First-principles data

r2SCAN predicts that the (111) surface of β-RuP4 (P-1) (ending in P over P and Ru) has a workfunction of 5.2 eV.

HSE06 predicts that Ga2ZnTeS3(001) surface (P1) (outermost layer half a plane of Ga, subsurface 2 S, from the bulk band edges) has an EA of 4.2 eV.

r2SCAN gives Nb3Ta4(10-17) surface (R-3m) (outermost layer Nb3Ta4, subsurface Nb3Ta4) an outward displacement of the outermost Ta atoms relative to the slab centre of -0.12 angstrom and an outward displacement of the outermost Nb atoms relative to the slab centre of -0.10 angstrom.

r2SCAN with HSE06 band edges predicts that C replacing O in rutile HfO2 (P42/mnm) (remark: further charges may be stable) has a no. of unpaired electrons for defect charge +4 of 0.00, a no. of unpaired electrons for defect charge 0 of 2, a no. of unpaired electrons for defect charge -1 of 1 and a no. of unpaired electrons for defect charge -2 of 0.00.

r2SCAN with HSE06 band edges gives Sr vacancy in Sr4Nb2O9 (P63/m) (site 4f at 1/3 2/3 0.14, in the growth that favours it most) (remark: further charges may be stable) a defect formation energy at mid-gap of 0.93 eV.

r2SCAN with HSE06 band edges gives Si replacing Al in CaAl2O7B2 (R-3c) a no. of unpaired electrons for defect charge +1 of 0.00, a no. of unpaired electrons for defect charge 0 of 1 and a no. of unpaired electrons for defect charge -1 of 0.00.

r2SCAN predicts that GeNb3S6(0001) surface (P63/mcm) (outermost layer half a plane of Ge, subsurface 3 S) has a workfunction of 4.9 eV.

r2SCAN predicts that a random alloy of W1.5Fe0.5B (I4/mcm) (remark: The cell didn't keep the structure that is given, since the atoms of one kind of site moved 0.16 Å together, so its values are those of a distorted form) has a ΔH_f of -0.2 eV atom⁻¹.

HSE06 predicts that DySI(013) surface (Pmmn) (outermost layer I, subsurface S and Dy, from the bulk band edges) (remark: 4f levels left out) has a VBM depth below vacuum of 7.0 eV.

r2SCAN gives Cr2NiSe4(40-1) surface (C2/m) (outermost layer Se, subsurface Cr, Se and Ni) a workfunction of 5.6 eV.

r2SCAN+U gives the (011) surface of MnSO4 (Cmcm) (ending in 2 O over 2 O and S, from the bulk band edges) a VBM depth below vacuum of 7.5 eV.

r2SCAN+rVV10 with HSE06 band edges predicts that a native Te interstitial in trigonal Te (growth conditions most conducive to defect formation) has a defect formation energy at mid-gap of 2.03 eV.

r2SCAN gives dilute O replacing C in V3GeC (Cmcm) a dissolution energy at saturation of 0.95 eV and a volume change ΔV of -0.5 Å³ per solute atom.

r2SCAN predicts that migration of the Br interstitial in Ga2O3 (C2/m) (β-phase, charge state +1) has an E_mig along [0 1 0] of 0.15 eV, an upper limit of the migration energy within the (2 0 -1) plane of 1.84 eV and a 3D migration energy E_m (upper bound) of 2.35 eV.

r2SCAN predicts that the (100) surface of Ag2ZnP2O7 (P42/mnm) (ending in AgO2 over AgP2O2, from the bulk band edges) has a VBM depth below vacuum of 7.1 eV.

HSE06 gives InCuSeS(110) surface (Cc) (outermost layer Se, subsurface In, from the bulk band edges) a VBM depth below vacuum of 5.6 eV.

r2SCAN with HSE06 band edges gives Mg vacancy in MgZnO2 (Pmc21) (in the growth that favours it most) an E_f(q = +2, E_F = E_VBM) of 3.17 eV, an E_f(q = -1, E_F = E_VBM) of 5.55 eV and an E_f(q = -2, E_F = E_VBM) of 7.82 eV.

r2SCAN gives electron self-trapping in CaGeO3 perovskite (Pnma) (remark: no self-trapped carrier was found) a trapping energy of 0.00 eV.

r2SCAN+rVV10 gives a self-trapped hole in CuAu-I ordered InGaAs2 (P-4m2) (remark: no self-trapped carrier was found) a trapping energy of 0.00 eV.

r2SCAN with HSE06 band edges gives N replacing O in TaLi5O5 (C2/m) (Wyckoff position 2d (0, 0.5, 0.5)) a ZPL energy for electron capture by the 0 charge state of 3.57 eV, a reorganization energy for electron capture by the q = 0 defect of 1.36 eV, an average phonon energy ⟨ħω⟩ for electron trapping at a defect of charge 0 of 65 meV, a lower bound to the Huang-Rhys S factor for electron capture at a centre in charge state 0 of 21.1, a classical energy barrier to non-radiative electron capture by the defect in charge state 0 of 0.89 eV and a peak photon energy emitted if electron capture by the 0 charge state is radiative of 2.21 eV.

r2SCAN gives RuMnAs(11-21) surface (P-62m) (outermost layer RuAs, subsurface Mn) a workfunction of 4.6 eV.

r2SCAN gives orthorhombic Mo3Y2O12(011) surface (Pbcn) (outermost layer O (out of 3 O), subsurface O, MoO, O, O, O, 2 O (out of 3 O) and O, from the bulk band edges) a VBM depth below vacuum of 8.6 eV.

HSE06 gives HgCu2O4(105) surface (I41/amd) (outermost layer Cu (out of 3 Cu), subsurface 2 O (out of HgO3) and Cu, from the bulk band edges) a VBM depth below vacuum of 8.0 eV.

r2SCAN with HSE06 band edges predicts that interstitial H in Y4Si2O7S3 (I41/amd) (in the growth that favours it most) has an E_f(q = +1, E_F = E_VBM) of -0.56 eV and an E_f(q = -1, E_F = E_VBM) of 3.91 eV.